Crystal & Space group & Method & Electronic DOS in a window of about ±0.4 eV centered on the Fermi energy [states/eV per atom] \\
\hline
orthorhombic RhIrO$_{4}$ & Cmmm & GGA-PBEsol & 0.481 \\